DFT results

compound & symmetry & case & method & remark & result \\
\hline
AsIn$_3$PSb & #44 & (001)-plane biaxial strain: +1.5%, cell clamped out of plane & AM05 & - & elastic strain energy 4.377 meV per atom; mean in-plane stress (negative in compression) 1.607 GPa \\
tantalum niobium sulfide TaNbS$_5$ & #107 & - & DFT (r2SCAN) & - & density of states within about 0.2 eV of the Fermi energy 0.411 states/eV per atom \\
Au$_2$CuSn intermetallic & #187 & - & PET-OMat-S (machine-learned potential) & doubtful: it relaxed to a cell whose proportions differ from the given one's by over 8% & frequency of the lowest Γ-point optical mode (negative values denote imaginary frequencies) 63.96 cm-1 \\
Ge$_5$Sn & #119 & - & DFT-PBEsol & - & density of states within about 0.2 eV of the Fermi energy 0.068 states/eV per atom \\
O$_6$Pb$_3$Se & #63 & P = 1.5 GPa & r²SCAN+rVV10 & - & a 10.44 Å; b lattice parameter 11.75 Å; c-axis lattice parameter 5.838 Å; density 7.385 g/cm³; nearest-neighbor distance averaged over all atoms 1.956 Å; shortest bond length from Se to its first coordination sphere 1.636 Å \\
GeSi$_2$ & #44 & - & Tersoff (force field) & - & cell volume per atom 20.8 Å^3/atom \\
AlGa & P4/mmm & at 2 GPa & DFT (LDA) & - & density of states within about 0.2 eV of the Fermi energy 0.361 states/eV per atom; mean carrier speed at the Fermi energy 15.22 10⁵ m/s \\
chalcopyrite silver gallium disulfide & - & (001)-plane biaxial strain: +2%, cell clamped out of plane & DFT (LDA) & - & mean in-plane stress (negative in compression) 3.250 GPa \\
3C-SiC & F-43m & - & WC & doubtful: it includes the strain energy of another functional's geometry & relative energy vs. the P63mc polymorph 0.97 meV per atom \\
cadmium copper oxide CdCu$_3$O$_4$ & #6 & - & DFT-PBEsol & - & a 5.179 Å; b lattice parameter 3.305 Å; c-axis lattice parameter 5.563 Å; density 6.460 g/cm³; nearest-neighbor distance averaged over all atoms 1.936 Å; ∠(a, c) of the conventional cell 97.74 degrees \\
TiTaNbCo$_9$ intermetallic & #99 & biaxially strained by +1.6% in the (001) plane & DFT-PBEsol & doubtful & elastic strain energy 6.586 meV per atom \\
Ge3 S1 Se1 Te1 & #156 & - & DFT (r2SCAN) & - & directionally averaged hole effective mass (harmonic mean) 0.368 m_0; modulus of rigidity (Hill average) 22.50 GPa; Young's modulus E in the Hill approximation 55.39 GPa; C11 97.21 GPa; C12 29.67 GPa \\